Computed values

A sheet of Sn2GeTeSe5 was studied in MACE-MPA-0 (machine-learned potential), where its alloy formation energy referenced to the corresponding Sn2GeSe6 and Sn2GeTe6 sheets equals 5.132 meV per atom.